DFT results

wurtz-stannite Cu2MgSiSe4 | DFT-r2SCAN | mean onsite force constant of the copper atoms: 62 N/m | mean onsite force constant of the magnesium atoms: 88 N/m | mean onsite force constant of the silicon atoms: 229 N/m | mean onsite force constant of the selenium atoms: 144 N/m
LiUO2(PO4)·4H2O (space group P4/n, tetragonal) | r2SCAN+rVV10 | mean onsite force constant of the lithium atoms: 84 N/m | mean onsite force constant of the uranium atoms: 782 N/m | mean onsite force constant of the hydrogen atoms: 264 N/m | mean onsite force constant of the phosphorus atoms: 987 N/m | mean onsite force constant of the oxygen atoms: 405 N/m
TaMnCoGa (space group F-43m, cubic) | DFT-r2SCAN | mean onsite force constant of the tantalum atoms: 271 N/m | mean onsite force constant of the manganese atoms: 234 N/m | mean onsite force constant of the cobalt atoms: 188 N/m | mean onsite force constant of the gallium atoms: 168 N/m
La3ZnAlS7 (space group P6_3, hexagonal) | DFT-r2SCAN | mean onsite force constant of the lanthanum atoms: 109 N/m | mean onsite force constant of the zinc atoms: 138 N/m | mean onsite force constant of the aluminum atoms: 212 N/m | mean onsite force constant of the sulfur atoms: 117 N/m
CaBi2Te4 (space group R-3m, rhombohedral) | r2SCAN+rVV10 | mean onsite force constant of the calcium atoms: 64 N/m | mean onsite force constant of the bismuth atoms: 76 N/m | mean onsite force constant of the tellurium atoms: 69 N/m
CaLa2ZrO6 (space group R3, rhombohedral) | DFT-r2SCAN | mean onsite force constant of the calcium atoms: 167 N/m | mean onsite force constant of the lanthanum atoms: 185 N/m | mean onsite force constant of the zirconium atoms: 359 N/m | mean onsite force constant of the oxygen atoms: 147 N/m
BaAl2S4 (space group I422, tetragonal) | r2SCAN+rVV10 | mean onsite force constant of the barium atoms: 65 N/m | mean onsite force constant of the aluminum atoms: 219 N/m | mean onsite force constant of the sulfur atoms: 143 N/m
Hf3ZrO8 (space group I-42m, tetragonal) | DFT-r2SCAN | mean onsite force constant of the hafnium atoms: 337 N/m | mean onsite force constant of the zirconium atoms: 332 N/m | mean onsite force constant of the oxygen atoms: 228 N/m
CeY4N5 (space group I4/m) | DFT-r2SCAN | mean onsite force constant of the cerium atoms: 226 N/m | mean onsite force constant of the yttrium atoms: 190 N/m | mean onsite force constant of the nitrogen atoms: 122 N/m
Li2Sn(OH)6·2H2O (space group P2_1/c, monoclinic) | r2SCAN+rVV10 | mean onsite force constant of the lithium atoms: 84 N/m | mean onsite force constant of the tin atoms: 457 N/m | mean onsite force constant of the oxygen atoms: 406 N/m | mean onsite force constant of the hydrogen atoms: 242 N/m
Ca4SbNTe (space group Cmcm, orthorhombic) | r2SCAN+rVV10 | mean onsite force constant of the calcium atoms: 87 N/m | mean onsite force constant of the antimony atoms: 79 N/m | mean onsite force constant of the nitrogen atoms: 129 N/m | mean onsite force constant of the tellurium atoms: 67 N/m
ZnIn2TeS3 (space group P2/m, monoclinic) | r2SCAN+rVV10 | mean onsite force constant of the zinc atoms: 99 N/m | mean onsite force constant of the indium atoms: 132 N/m | mean onsite force constant of the tellurium atoms: 123 N/m | mean onsite force constant of the sulfur atoms: 122 N/m
Sc2Te5O13 (space group P-1, triclinic) | r2SCAN+rVV10 | mean onsite force constant of the scandium atoms: 215 N/m | mean onsite force constant of the tellurium atoms: 432 N/m | mean onsite force constant of the oxygen atoms: 204 N/m
CaLa2FeO6 (space group P-1) | r2SCAN+U | mean onsite force constant of the calcium atoms: 212 N/m | mean onsite force constant of the lanthanum atoms: 163 N/m | mean onsite force constant of the iron atoms: 483 N/m | mean onsite force constant of the oxygen atoms: 164 N/m
Ba4Co3NbO12 (space group P1, triclinic) | r2SCAN+U | mean onsite force constant of the barium atoms: 106 N/m | mean onsite force constant of the cobalt atoms: 472 N/m | mean onsite force constant of the niobium atoms: 430 N/m | mean onsite force constant of the oxygen atoms: 185 N/m
Sc2(SeO3)(SeO4)(TeO3) (space group P21/c) | DFT-r2SCAN | mean onsite force constant of the scandium atoms: 232 N/m | mean onsite force constant of the tellurium atoms: 516 N/m | mean onsite force constant of the selenium atoms: 749 N/m | mean onsite force constant of the oxygen atoms: 249 N/m
Mg3Ni2Ga (space group Fd-3m, cubic) | DFT-r2SCAN | mean onsite force constant of the magnesium atoms: 79 N/m | mean onsite force constant of the nickel atoms: 103 N/m | mean onsite force constant of the gallium atoms: 132 N/m
Sr4CrTaO8 (space group Cmmm, orthorhombic) | r2SCAN+U | mean onsite force constant of the strontium atoms: 114 N/m | mean onsite force constant of the chromium atoms: 378 N/m | mean onsite force constant of the tantalum atoms: 555 N/m | mean onsite force constant of the oxygen atoms: 184 N/m
Ca3P3N7 (space group P2/c, monoclinic) | DFT-r2SCAN | mean onsite force constant of the calcium atoms: 95 N/m | mean onsite force constant of the phosphorus atoms: 784 N/m | mean onsite force constant of the nitrogen atoms: 385 N/m
Ca2V2O7 (space group P-1) | DFT-r2SCAN | mean onsite force constant of the calcium atoms: 114 N/m | mean onsite force constant of the vanadium atoms: 736 N/m | mean onsite force constant of the oxygen atoms: 242 N/m
B20 RuSi | DFT-r2SCAN | mean onsite force constant of the ruthenium atoms: 305 N/m | mean onsite force constant of the silicon atoms: 195 N/m
CsHoZnTe3 (space group Cmcm) | r2SCAN+rVV10 | mean onsite force constant of the cesium atoms: 26 N/m | mean onsite force constant of the holmium atoms: 98 N/m | mean onsite force constant of the zinc atoms: 74 N/m | mean onsite force constant of the tellurium atoms: 88 N/m
HfMoO4 (space group C2/m, monoclinic) | r2SCAN+U | mean onsite force constant of the hafnium atoms: 325 N/m | mean onsite force constant of the molybdenum atoms: 416 N/m | mean onsite force constant of the oxygen atoms: 214 N/m
BaGa2SiO6 (space group C2/c) | DFT-r2SCAN | mean onsite force constant of the barium atoms: 125 N/m | mean onsite force constant of the gallium atoms: 351 N/m | mean onsite force constant of the silicon atoms: 777 N/m | mean onsite force constant of the oxygen atoms: 286 N/m